hydroxylated (101) face of α-cristobalite SiO2 with 4.9 OH nm⁻² present as single silanols, band of the C-C stretch of CH3 bonded to C (mixed with the N-C stretch of CH2 bonded to C and N; the lower in wavenumber of 2 such; one mode per cell) at the reacting site after the step O-H* + Hf(NEtMe)4 → O-Hf(NEtMe)3* + HNEtMe, cell covering 1.6 square nanometres by r2SCAN+rVV10 (remark: such values missed their lab check in r2SCAN+rVV10; the product may have lower forms) => harmonic wavenumber 889 cm-1, harmonic wavenumber with D in place of H 736 cm-1